Calculated properties

* boron antimonide, two-dimensional (2D) nanosheet, in-plane ε$_{xx}$ = ε$_{yy}$ = +3.6%: DFT-r2SCAN E$_{vac}$ − E$_{CBM}$ 4.28 eV
* AsGa3N4 in P3m1: DFT-PBE volume 13.0 Å3/atom
* K3 Na1 O6 Te2 in No. 147, biaxial ε$_{∥}$ = -3.6%, (0001) plane: PBE+D3(BJ) conduction-band effective mass 1.15 m0
* Mo3 Ti1 in No. 223: DFT-PBE ΔE$_{f}$ 0.00 eV atom⁻¹
* NaMgPt4 in P-6: LAK electronic density of states near the Fermi level (within about 0.2 eV) 0.450 states/eV per atom
* gray tin (tin): DFT-PBE isotropic Poisson ratio (VRH) 0.265, hardness (Vickers, empirical estimate) 3.082 GPa, polycrystalline P-wave velocity 3.443 km s⁻¹, transverse wave speed c$_{T}$ in a polycrystalline solid 1.948 km s⁻¹, θ$_{D}$^el 194.2 K; vs experimental value: Debye temperature 210 K (gray, calorimetric, low-temperature limit); Sn (I41/amd): Poisson's ratio 0.33 (293 K, annealed), Knoop hardness 7.2 kgf/mm² (polycrystal, 25 g load), longitudinal speed of sound 3380 m/s (293 K), transverse speed of sound 1.67 km/s (293 K, isotropic solid)
* manganese telluride in No. 194, biaxial ε$_{∥}$ = +1.2%, (0001) plane: DFT (LDA) net spin moment 0.00 μB per atom
* TiSO5 in Pnma, at 4.5 GPa: DFT-PBEsol longest center-to-vertex distance in the Ti coordination polyhedron 2.054 angstrom, ΔV/V$_{0}$ -4.236 %
* C1 Nb2 Si1 in No. 59, external pressure of 8 GPa: PW91 computed bandgap energy 0.00 eV
* CdZnO2 in Pmc21: WC ΔE$_{f}$ -1.37 eV atom⁻¹
* Ga4PAs2Sb in Pmm2: GFN1-xTB (tight binding) incompressibility 59 GPa
* Al2 Ti1 in No. 65, biaxial ε$_{∥}$ = -1.2%, (001) plane: DFT-PBE longest center-to-vertex distance in the Ti coordination polyhedron 2.967 angstrom, out-of-plane strain ε$_{⊥}$ for the (001) orientation 0.862 %
* CFTS in No. 42, +1.5% [100] uniaxial strain: DFT (LDA) net spin moment 0.00 μB per atom
* RhIr5Al6 in P4/mmm: MACE-MPA-0 (machine-learned potential) c$_{44}$ 130.9 GPa, isotropic Poisson ratio (VRH) 0.311, polycrystalline P-wave velocity 5.657 km s⁻¹, transverse wave speed c$_{T}$ in a polycrystalline solid 2.963 km s⁻¹, θ$_{D}$^el 413.2 K
* NaLiB2F8 in Amm2, -0.5% biaxial strain in the (010) plane: DFT-PBEsol (remark: doubtful) hole eff. mass (directional harmonic avg.) 6.088 m0
* Sb1 Sc1 Se1 Te2, two-dimensional (2D) nanosheet, uniaxial strain of -1% parallel to the shortest primitive vector: DFT-HSE06 computed smallest direct gap 1.325 eV
* Al2 Zn1 in No. 140, external pressure of 9 GPa: PET-MAD-S 1.6 (machine-learned potential) volume 14.5 Å3/atom
* Fe7 Ni1 Pt8 in No. 65: DFT-PBE net spin moment 1.48 μB per atom
* Hf1 O8 Ti2 W1 in No. 6, -1.5% [100] uniaxial strain: DFT-PBEsol electronic density of states near the Fermi level (within about 0.4 eV) 0.474 states/eV per atom, elastic strain energy 1.089 meV atom⁻¹, tension-positive uniaxial stress -1.855 GPa
* Ti$_{5}$Al$_{2}$C$_{3}$ MAX phase: PET-MAD-S 1.6 (machine-learned potential) volume 13.2 Å3/atom
* cubic strontium hafnate in No. 221, external pressure of 5 GPa: HSEsol computed bandgap energy 5.26 eV; vs experimental value: SrHfO3 (cubic perovskite, Pm-3m) at ambient pressure: band gap 6.1 eV
* BN in Fmm2: DFT (LDA) computed bandgap energy 3.25 eV; vs experimental value: BN (hexagonal, P63/mmc): band gap 5.9 eV
* Pb1 S3 Se1 W1 in No. 156, in the unit cell of SnWS$_{3}$Se: rev-vdW-DF2 electronic density of states near the Fermi level (within about 0.2 eV) 0.344 states/eV per atom
* silica in No. 15, biaxial ε$_{∥}$ = -1.5%, (001) plane: non-SCC DFTB (tight binding) elastic strain energy 1.412 meV atom⁻¹, mean in-plane stress (negative in compression) -1.078 GPa